Simulation summary

When Ga2 N5 Y3 [R3m] is calculated with r2SCAN+D3(BJ)-ATM (remark: doubtful: it includes the strain energy of another functional's geometry), the E_form is -1.10 eV atom⁻¹.

When Ca1 N1 Pt1 [P4_2/mmc] is calculated with r2SCAN meta-GGA, the E_form is -0.85 eV atom⁻¹.

When Al1 C1 La2 Sr1 [P4/mmm] is calculated with HSE06 hybrid DFT, the E_form is -0.05 eV atom⁻¹.

When GaAl3P3Sb [Amm2] is calculated with SOGGA, the E_form is -0.30 eV atom⁻¹.